DFT results

| crystal | space group | case | method | electron work function [eV] |
|---|---|---|---|---|
| Nb2VC2 | R-3m | (01-15) surface | DFT (r2SCAN) | 4.27 |
| CsCl-type osmium monosilicide(100) slab | - | - | DFT (r2SCAN) | 4.61 |
| Fe2 Hf1 Si2(110) slab | Pbcm | - | DFT (r2SCAN) | 4.65 |
| Ni3Sb | Pmmn | (110) surface, no spin | DFT (r2SCAN) | 4.53 |
| Ga5 Ti4(110) slab | I4/mmm | - | DFT (r2SCAN) | 4.30 |
| ZrGe | Cmcm | (101) surface | DFT (r2SCAN) | 4.13 |
| Fe3InSn2 | P6/mmm | (0001) surface | DFT (r2SCAN) | 4.79 |
| Ni1 Ti2 V2(103) slab | I4/mmm | no spin | DFT (r2SCAN) | 3.87 |
| BaRhPb | Pnma | (210) surface | r2SCAN+rVV10 | 2.97 |
| Y2GaP | Cmcm | (111) surface | DFT (r2SCAN) | 3.56 |
| Cu3 K1 Te3(11-23) slab | R-3 | - | DFT (r2SCAN) | 4.38 |
| Ge3 Y2(011) slab | Immm | - | DFT (r2SCAN) | 3.78 |
| Bi3 S4(0001) slab | R-3m | - | r2SCAN+rVV10 | 4.84 |
| Bi1 C1 Y3(110) slab | Cmmm | - | r2SCAN+rVV10 | 3.13 |
| N2 Zr5(310) slab | C2/c | - | DFT (r2SCAN) | 3.46 |
| Cu2ZrTe3 | C2/m | (40-1) surface | DFT-PBEsol | 4.40 |